Computed values

Formula	Space group	System	Functional	Remark	E_vac − EF [eV]	expt.
Mo-Re-Ni compound MoReNi4	C2/m, #12	(1 0 0) surface plane, film thickness 7.6 Å	DFT-PBE	-	5.1	-
HfZrSe2Te2	P2/m, #10	ultrathin sheet, 2 ML	DFT (LDA)	-	5.2	-
La-Y compound LaY2	P-6m2, #187	(11-20) surface plane, film thickness 5.4 Å	DFT-PBEsol	-	2.9	-
tetragonal LaC2	I4/mmm, #139	(0 0 1) surface plane, film thickness 19.6 Å	DFT (LDA)	-	4.4	-
MnP-type PtGe	Pnma, #62	(0 0 1) surface plane, film thickness 9.2 Å	DFT (LDA)	-	4.9	-
ScN	-	(110) film, about 10 Å thick, with Zr for the outermost Sc	revPBE	-	2.2	-
palladium nickel silicide (PdNiSi2)	P4mm, #99	(1 1 0) surface plane, film thickness 9.1 Å	DFT-PBEsol	-	4.8	-
tungsten molybdenum silicide (W2MoSi6)	C222, #21	(0 0 1) surface plane, film thickness 13.2 Å	DFT-PBEsol	-	4.3	-
Cu-Sn compound CuSn4	Ccce, #68	(1 1 0) surface plane, film thickness 5.6 Å	DFT-PBE	-	4.3	-
ordered CrP0.5As0.5	Pmn21, #31	(1 0 0) surface plane, film thickness 6.2 Å	PW91	doubtful	4.5	-
InGaSSe	-	Br substituting for S in a sheet, 1 in 9	DFT-PBE	doubtful	4.2	-
LiTa2S4	P-3m1	sheet, 1 layer	optB88-vdW	-	6.0	-
B1 YN	-	(1 1 0) surface plane, film thickness 5.1 Å	SCAN	-	2.8	-
Pd	Fm-3m	(001) surface, 9.8 Å film	revPBE	-	4.9	Pd (Fm-3m): work function 4.98 eV (average value)
Cu	-	(0001) surface slab, ca. 13 Å thick, outermost copper exchanged for iridium	DFT-PBE	-	5.7	-
YbSi	Cmcm	(001) surface, 9.6 Å film	r2SCAN+rVV10	-	3.6	-
Ta-W-Mo compound TaWMo2	Fm-3m, #225	(1 1 0) surface plane, film thickness 6.7 Å	r2SCAN+rVV10	-	4.8	-
CuAlH4	Cmmm	(100) surface, 11.8 Å film	WC	-	4.3	-
ordered PtS0.5Te0.5	R3m, #160	ultrathin sheet, 1-layer slab	DFT (LDA)	doubtful	4.8	-
Ni-Au-Sn compound Ni2AuSn	Fm-3m, #225	(1 1 0) surface plane, film thickness 8.6 Å	DFT-PBEsol	-	4.9	-
calcium iron cobalt arsenide (CaFeCoAs2)	I-4m2, #119	(1 0 0) surface plane, film thickness 3.9 Å	PW91	doubtful	4.6	-
tungsten ruthenium oxide (WRuO4)	Cmmm, #65	(0 1 0) surface plane, film thickness 3.4 Å	DFT-PBE	-	5.8	-
Hf2CH	R-3m, #166	(10-10) surface plane, film thickness 5.7 Å	DFT-PBEsol	-	3.9	-
CsCl-type TiZn	-	(1 1 0) surface plane, film thickness 13.1 Å	DFT-r2SCAN	-	4.7	-
ordered Ta0.5Nb0.5P	Pc, #7	(0 1 0) surface plane, film thickness 14.1 Å	DFT-PBEsol	-	4.1	-
Sb	-	(0001) surface slab, ca. 15 Å thick, outermost antimony exchanged for arsenic	DFT-PBEsol	doubtful	5.0	-
tantalum sulfide (TaS2)	-	ultrathin sheet	DFT (LDA)	-	5.4	-
Ti2CTe2	I4/mmm, #139	ultrathin sheet, 1-layer slab	r2SCAN+rVV10	-	4.6	-
HfWO4	P-1	(100) surface, 15.0 Å film	DFT-r2SCAN	-	3.4	-
ruthenium nickel silicide (RuNiSi4)	-	(101) surface slab, thickness ≈ 13 Å, indexed as {111} in the underlying cubic cell, Al substituted for the outermost Si	DFT-PBEsol	-	4.3	-
Ni-Pt compound NiPt	P-6m2, #187	(11-20) surface plane, film thickness 5.4 Å	DFT-r2SCAN	-	4.9	-
iron cobalt oxide (FeCoO4)	P2/m, #10	ultrathin sheet, 1-layer slab	optB88-vdW	-	7.7	-